{"formula": "GaSb/In0.9375Ga0.0625As heterojunction grown on InAs(001)", "xc": "HSE06 with spin–orbit coupling", "electron barrier from the first layer into the second [eV]": -0.910, "hole barrier from the first layer into the second [eV]": 0.577, "calculated first layer's gap [eV]": 0.610, "calculated second layer's gap [eV]": 0.277}
{"formula": "Fm-3m ZrN(100) on Pm-3m NiAl(110)", "xc": "r2SCAN+rVV10", "work of separation [J/m²]": 2.16, "shortest distance across [Å]": 1.99, "contact potential [eV]": -2.77}
{"formula": "Sc3Si5 on Si(111), with segregated Al", "xc": "r2SCAN", "interface energy [J/m²]": 0.60}
{"formula": "CdSe(10-10) contacted by VCoSi", "xc": "r2SCAN with HSE06 band edges", "remark": "this method failed its lab check", "electron barrier [eV]": -0.04, "hole barrier [eV]": 1.46}
{"formula": "Cu(111) contact to 1L-InSe", "xc": "r2SCAN+rVV10", "unrelaxed work of separation [J/m²]": 0.865, "spacing [Å]": 2.303, "work function of the contact [eV]": 4.707, "change of vacuum level on adding the sheet [eV]": -0.307}
{"formula": "Ir(111) bonded to corundum-structured Al2O3(11−20)", "xc": "r2SCAN+rVV10", "spacing [Å]": 1.97}
{"formula": "film of Os3Pd on ZrO2", "xc": "r2SCAN with HSE06 band edges", "remark": "a learned potential made the glass; doubtful", "hole barrier [eV]": 3.397}
{"formula": "film of largely disordered AlIr on Al2O3, with 2 O/nm² at the interface", "xc": "r2SCAN with HSE06 band edges", "remark": "a learned potential made the glass; doubtful", "hole barrier [eV]": 3.818}
{"formula": "Lu3Fe on amorphous HfO2", "xc": "r2SCAN", "remark": "a learned potential made the glass", "work function of the parted electrode [eV]": 3.105, "unrelaxed work of separation [J/m²]": 3.622}
{"formula": "Ta(100) contact to 1L-WS2", "xc": "r2SCAN+rVV10 with HSE06 band edges", "remark": "the sheet didn't stay whole; this method failed a lab check: a barrier's change between two contacts, against spectra", "electron barrier [eV]": 0.696, "hole barrier [eV]": 1.371}
{"formula": "cubic ScS(100)/orthorhombic BaAu2P4(111) stack", "xc": "r2SCAN+rVV10 with HSE06 band edges", "remark": "this method failed a lab check: a barrier's change between two metals on one substrate", "electron barrier [eV]": 0.30, "hole barrier [eV]": 0.47}
{"formula": "O-terminated diamond(111) contacted by NiGe", "xc": "r2SCAN", "interface energy [J/m²]": -2.42}